compound	case	theory	remark	result
La- and W-codoped o-ZrO2 (Pca2₁), La at 12.5% and W at 6.25% of the cation sublattice	fully relaxed (zero stress), one Zr26La4W2O64 SQS realization, single ferroelectric domain, Voigt axes 1 ∥ long lattice vector and 3 ∥ P counted from fluorite	DFT (LDA)	not checked against measurements	d33 -9.4 pm/V; d31 2.0 pm/V; d32 3.1 pm/V; d15 1.7 pm/V; d24 22.9 pm/V; d33,f of a substrate-clamped film along the c axis -7.35 pm/V
polar orthorhombic (Pca21) ZrO2 with Mg on 6.25% of the cation sites and W on 6.25% of the cation sites	stress-free, one quasi-random Zr28Mg2W2O64 cell, single domain, axis 1 the long one and 3 along the polarization as counted from fluorite	DFT-r2SCAN	not checked against measurements	d33 -2.5 pm/V; d31 -8.8 pm/V; d32 -2.6 pm/V; d15 -6.3 pm/V; d24 8.8 pm/V; d33,f of a substrate-clamped film along the c axis -5.08 pm/V
polar orthorhombic (Pca21) Hf0.25Zr0.75O2 with Y on 6.25% of the cation sites and compensating vacancies on 1.56% of the O sites	stress-free, one quasi-random Zr23Hf7Y2O63 cell, single domain, axis 1 the long one and 3 along the polarization as counted from fluorite	DFT-HSE06	not checked against measurements	d33 -1.4 pm/V; d31 -3.3 pm/V; d32 -2.4 pm/V; d15 -3.4 pm/V; d24 6.9 pm/V; d33,f of a substrate-clamped film along the c axis -3.08 pm/V
polar orthorhombic (Pca21) HfO2 with Y on 3.12% of the cation sites and P on 3.12% of the cation sites	stress-free, one quasi-random Hf30YPO64 cell, single domain, axis 1 the long one and 3 along the polarization as counted from fluorite	DFT-PBEsol	not checked against measurements	d33 -1.3 pm/V; d31 -3.5 pm/V; d32 -2.1 pm/V; d15 -2.4 pm/V; d24 8.2 pm/V; d33,f of a substrate-clamped film along the c axis -3.22 pm/V
polar orthorhombic (Pca21) Hf0.5Zr0.5O2 with Sr on 6.25% of the cation sites and Ta on 12.5% of the cation sites	stress-free, one quasi-random Hf13Zr13Ta4Sr2O64 cell, single domain, axis 1 the long one and 3 along the polarization as counted from fluorite	r²SCAN+rVV10	not checked against measurements	d33 -0.9 pm/V; d31 -4.2 pm/V; d32 -3.4 pm/V; d15 -2.1 pm/V; d24 11.4 pm/V; d33,f of a substrate-clamped film along the c axis -3.17 pm/V
polar orthorhombic (Pca21) Hf0.5Zr0.5O2 with Ga on 3.12% of the cation sites and P on 3.12% of the cation sites	stress-free, one quasi-random Hf15Zr15GaPO64 cell, single domain, axis 1 the long one and 3 along the polarization as counted from fluorite	DFT-r2SCAN	not checked against measurements	d33 -1.5 pm/V; d31 -7.0 pm/V; d32 -2.9 pm/V; d15 -5.1 pm/V; d24 8.7 pm/V; d33,f of a substrate-clamped film along the c axis -4.24 pm/V
Ba- and Ta-codoped o-Hf0.5Zr0.5O2 (Pca2₁), Ba at 3.12% and Ta at 6.25% of the cation sublattice	fully relaxed (zero stress), one Zr15Hf14Ta2BaO64 SQS realization, single ferroelectric domain, Voigt axes 1 ∥ long lattice vector and 3 ∥ P counted from fluorite	DFT-r2SCAN	not checked against measurements	d33 -1.9 pm/V; d31 -5.4 pm/V; d32 -2.1 pm/V; d15 -3.3 pm/V; d24 9.5 pm/V; d33,f of a substrate-clamped film along the c axis -4.06 pm/V
Sc- and W-codoped o-HfO2 (Pca2₁), Sc at 12.5% and W at 6.25% of the cation sublattice	fully relaxed (zero stress), one Hf26Sc4W2O64 SQS realization, single ferroelectric domain, Voigt axes 1 ∥ long lattice vector and 3 ∥ P counted from fluorite	DFT-PBEsol	not checked against measurements	d33 -2.1 pm/V; d31 -5.1 pm/V; d32 -2.1 pm/V; d15 -4.7 pm/V; d24 7.2 pm/V; d33,f of a substrate-clamped film along the c axis -4.13 pm/V
lithium- and zirconium-codoped wurtzite GaN, with 8.33% and 16.7% of cation sites occupied, respectively	no applied stress, one SQS realization with cell contents Ga36Zr8Li4N48, uniformly poled (one domain)	DFT (LDA)	the same calculation in r2SCAN+rVV10 missed its lab check	d33 11.8 pm/V; d31 -4.2 pm/V; d15 -4.6 pm/V; d33,f of a substrate-clamped film along the c axis 8.01 pm/V
wurtzite ZnS with 41.7% Mg on the cation sublattice	no applied stress, one SQS realization with cell contents Zn28Mg20S48, uniformly poled (one domain)	r²SCAN+rVV10	not checked against measurements	d33 5.5 pm/V; d31 -2.9 pm/V; d15 -7.5 pm/V; d33,f of a substrate-clamped film along the c axis 3.31 pm/V
polar orthorhombic (Pca21) ZrO2 with Y on 6.25% of the cation sites and V on 6.25% of the cation sites	stress-free, one quasi-random Zr28Y2V2O64 cell, single domain, axis 1 the long one and 3 along the polarization as counted from fluorite	r²SCAN+rVV10	not checked against measurements; uncertain, as one strain is very soft; functionals disagree widely	d33 -5.2 pm/V
polar orthorhombic (Pca21) Hf0.75Zr0.25O2 with Y on 12.5% of the cation sites and compensating vacancies on 3.12% of the O sites	stress-free, one quasi-random Hf21Zr7Y4O62 cell, single domain, axis 1 the long one and 3 along the polarization as counted from fluorite	r²SCAN+rVV10	not checked against measurements	d33 -1.2 pm/V; d31 2.0 pm/V; d32 -3.2 pm/V; d15 3.6 pm/V; d24 9.0 pm/V; d33,f of a substrate-clamped film along the c axis -1.73 pm/V
Ba- and Ta-codoped o-ZrO2 (Pca2₁), Ba at 6.25% and Ta at 12.5% of the cation sublattice	fully relaxed (zero stress), one Zr26Ta4Ba2O64 SQS realization, single ferroelectric domain, Voigt axes 1 ∥ long lattice vector and 3 ∥ P counted from fluorite	DFT-HSE06	not checked against measurements	d33 -5.6 pm/V; d31 -20.8 pm/V; d32 -4.4 pm/V; d15 -12.0 pm/V; d24 3.5 pm/V; d33,f of a substrate-clamped film along the c axis -8.40 pm/V